{"compound": "KCuSnCl6", "space_group": "P-31c", "method": "r2SCAN+rVV10", "EFG V_zz (K) [×10²¹ V/m²]": -0.92, "K-site field-gradient asymmetry parameter": 0.00, "K NQCC (absolute value) [MHz]": 1.35, "highest K NQR frequency [MHz]": 0.673, "EFG V_zz (Cu) [×10²¹ V/m²]": 0.97, "Cu-site field-gradient asymmetry parameter": 0.00}
{"compound": "DyOF", "space_group": "R-3m", "method": "r2SCAN meta-GGA", "EFG V_zz (O) [×10²¹ V/m²]": -0.51, "O-site field-gradient asymmetry parameter": 0.00, "O NQCC (absolute value) [MHz]": 0.316, "highest O NQR frequency [MHz]": 0.095, "EFG V_zz (F) [×10²¹ V/m²]": 1.03, "F-site field-gradient asymmetry parameter": 0.00}
{"compound": "NbCuIn", "space_group": "I4mm", "method": "r2SCAN meta-GGA", "EFG V_zz (Nb) [×10²¹ V/m²]": 6.94, "Nb-site field-gradient asymmetry parameter": 0.00, "Nb NQCC (absolute value) [MHz]": 53.7, "highest Nb NQR frequency [MHz]": 8.95, "EFG V_zz (Cu) [×10²¹ V/m²]": -0.35, "Cu-site field-gradient asymmetry parameter": 0.00}
{"compound": "VWAsP", "space_group": "Pmn2_1", "method": "r2SCAN meta-GGA", "EFG V_zz (As) [×10²¹ V/m²]": -8.02, "As-site field-gradient asymmetry parameter": 0.76, "As NQCC (absolute value) [MHz]": 60.3, "highest As NQR frequency [MHz]": 32.9, "EFG V_zz (P) [×10²¹ V/m²]": -3.39, "P-site field-gradient asymmetry parameter": 0.62}
{"compound": "Ti4Mo2Au3C3", "space_group": "C2/c", "method": "r2SCAN meta-GGA", "EFG V_zz (Mo) [×10²¹ V/m²]": 3.13, "Mo-site field-gradient asymmetry parameter": 0.64, "Mo NQCC (absolute value) [MHz]": 1.67, "highest Mo NQR frequency [MHz]": 0.468}
{"compound": "La3AgSnSe7", "space_group": "P6_3", "method": "r2SCAN+rVV10", "EFG V_zz (Ag) [×10²¹ V/m²]": 15.2, "Ag-site field-gradient asymmetry parameter": 0.00, "EFG V_zz (La) [×10²¹ V/m²]": -5.75, "La-site field-gradient asymmetry parameter": 0.98, "La NQCC (absolute value) [MHz]": 28.7, "highest La NQR frequency [MHz]": 5.50}
{"compound": "RbInI2", "space_group": "R-3m", "method": "r2SCAN+rVV10", "EFG V_zz (Rb) [×10²¹ V/m²]": -0.75, "Rb-site field-gradient asymmetry parameter": 0.00, "Rb NQCC (absolute value) [MHz]": 2.41, "highest Rb NQR frequency [MHz]": 1.20, "EFG V_zz (In) [×10²¹ V/m²]": 0.45, "In-site field-gradient asymmetry parameter": 0.00}
{"compound": "Sc2CuSn6", "space_group": "Cmmm", "method": "r2SCAN meta-GGA", "EFG V_zz (Sc) [×10²¹ V/m²]": -0.50, "Sc-site field-gradient asymmetry parameter": 0.51, "Sc NQCC (absolute value) [MHz]": 2.66, "highest Sc NQR frequency [MHz]": 0.555, "EFG V_zz (Cu) [×10²¹ V/m²]": 0.53, "Cu-site field-gradient asymmetry parameter": 0.60}
{"compound": "RbBaVF6", "space_group": "P3m1", "method": "r2SCAN+U", "EFG V_zz (Rb) [×10²¹ V/m²]": -0.81, "Rb-site field-gradient asymmetry parameter": 0.00, "Rb NQCC (absolute value) [MHz]": 2.62, "highest Rb NQR frequency [MHz]": 1.31, "EFG V_zz (Ba) [×10²¹ V/m²]": -3.53, "Ba-site field-gradient asymmetry parameter": 0.00}
{"compound": "CaLa2PdO6", "space_group": "P2_1/c", "method": "r2SCAN meta-GGA", "EFG V_zz (Ca) [×10²¹ V/m²]": -0.55, "Ca-site field-gradient asymmetry parameter": 0.54, "Ca NQCC (absolute value) [MHz]": 0.539, "highest Ca NQR frequency [MHz]": 0.112, "EFG V_zz (La) [×10²¹ V/m²]": -12.6, "La-site field-gradient asymmetry parameter": 0.23}
{"compound": "ZnSnBiSb", "space_group": "R3m", "method": "r2SCAN+rVV10", "EFG V_zz (Zn) [×10²¹ V/m²]": 4.21, "Zn-site field-gradient asymmetry parameter": 0.00, "Zn NQCC (absolute value) [MHz]": 12.4, "highest Zn NQR frequency [MHz]": 3.73, "EFG V_zz (Sn) [×10²¹ V/m²]": -9.41, "Sn-site field-gradient asymmetry parameter": 0.00}
{"compound": "CsCaGaTe3", "space_group": "Cmcm", "method": "r2SCAN+rVV10", "EFG V_zz (Cs) [×10²¹ V/m²]": 2.97, "Cs-site field-gradient asymmetry parameter": 0.20, "Cs NQCC (absolute value) [MHz]": 0.246, "highest Cs NQR frequency [MHz]": 0.053, "EFG V_zz (Ca) [×10²¹ V/m²]": 1.06, "Ca-site field-gradient asymmetry parameter": 0.40}
{"compound": "Sc6P3Se2S", "space_group": "C2/m", "method": "r2SCAN meta-GGA", "EFG V_zz (Se) [×10²¹ V/m²]": 0.69, "Se-site field-gradient asymmetry parameter": 0.84, "EFG V_zz (S) [×10²¹ V/m²]": -0.44, "S-site field-gradient asymmetry parameter": 0.52, "S NQCC (absolute value) [MHz]": 0.744, "highest S NQR frequency [MHz]": 0.388}
{"compound": "PaRuPt2", "space_group": "P4/mmm", "method": "r2SCAN meta-GGA", "EFG V_zz (Ru) [×10²¹ V/m²]": -7.22, "Ru-site field-gradient asymmetry parameter": 0.00, "Ru NQCC (absolute value) [MHz]": 80.3, "highest Ru NQR frequency [MHz]": 24.1}
{"compound": "Ca3Fe4Si4", "space_group": "I-43m", "method": "r2SCAN meta-GGA", "EFG V_zz (Ca) [×10²¹ V/m²]": -5.45, "Ca-site field-gradient asymmetry parameter": 0.00, "Ca NQCC (absolute value) [MHz]": 5.38, "highest Ca NQR frequency [MHz]": 1.15, "EFG V_zz (Fe) [×10²¹ V/m²]": -4.69, "Fe-site field-gradient asymmetry parameter": 0.00}
{"compound": "CsBaFe3F12", "space_group": "C2/c", "method": "r2SCAN+U", "EFG V_zz (Cs) [×10²¹ V/m²]": 3.28, "Cs-site field-gradient asymmetry parameter": 0.51, "Cs NQCC (absolute value) [MHz]": 0.272, "highest Cs NQR frequency [MHz]": 0.057, "EFG V_zz (Ba) [×10²¹ V/m²]": -9.96, "Ba-site field-gradient asymmetry parameter": 0.15}